Computed values

Crystal & System & Method & Remark & Length of the new Si-N bond in the product [Å] \\
\hline
hydrogen-passivated Si$_{0.5}$Ge$_{0.5}$(100)-(2×1) surface with a single H on every dimer atom & reaction Si-H* + Hf(NEtMe)4 → Si-NEtMe* + HfH(NEtMe)3 (Hf(NEtMe)4 = tetrakis(ethylmethylamido)hafnium), 1.22 nm² cell & r²SCAN+rVV10 & one random arrangement of the alloy & 1.72 \\